First-principles data

Crystal & Space group & Case & Method & Mean atomic volume [Å³ per atom] \\
\hline
Cs2CdTiO4 & I-4, tetragonal & - & LDA & 19.0 \\
Fe2B3 & Cmcm, orthorhombic & - & r2SCAN & 7.8 \\
Ti2CrN3 & I4/mmm & -0.75% biaxial strain in the (001) plane & LAK & 9.5 \\
GaAl2P3 & Cc, monoclinic & +2% uniaxial strain along [100] & PBEsol & 20.6 \\